First-principles data

r²SCAN+rVV10 gives 2H-MoSe2 (space group P63/mmc) with P replacing 1% of the Se atoms (3.2×10²⁰ cm⁻³) (layered crystal in bulk form, ordered neutral dopants, lattice vectors from the r2SCAN+rVV10-relaxed undoped crystal) (remark: not checked against measurements) a mean lattice strain Δa/a on cell relaxation of -0.100 %, a relative change in lattice parameter c on relaxing the cell of -0.407 %, an in-plane lattice strain (⊥ c) on relaxing the cell of 0.053 %, a dopant lattice expansion coefficient β = (Δa/a)/N of -3.10 Å³ and a theoretical lattice-strain component of ΔE_g upon doping of -0.021 eV.